formula; symmetry; functional; bulk modulus [GPa]
Sr3CaS4; Cmmm; r²SCAN; 54
orthorhombic Ca2Si; -; r²SCAN; 39
Ta5Nb5Mo2; C2/m; r²SCAN; 200
Ba3ZrO5; I4/mcm; r²SCAN+rVV10; 70
Rb2Ti4O9; C2/m; r²SCAN; 76
LiNiPt2O6; C2/m; r²SCAN; 73
Sc4CoZn3; P4/mmm; r²SCAN; 86
Pt6Cu2Al; P42/mnm; r²SCAN; 235
NbPdSi; Pnma; r²SCAN; 209
Ba2ZnN2; I4/mmm; r²SCAN; 58
TmNi3As2; C2/m; r²SCAN+rVV10; 158
Sc5Ni4Ge6; Immm; r²SCAN; 121
NdGaSi2O7; P21/c; r²SCAN+rVV10; 165
HfMnAs; Pnma; r²SCAN+rVV10; 140
CaRhH2; P4/mmm; r²SCAN; 93
Lu3PtAl3Ge2; P-62m; r²SCAN; 106